We ran PET-OMAD-S (machine-learned potential) on cubic MgHfIr2 (Fm-3m) and found that its cell volume per atom is 15.8 Å^3/atom.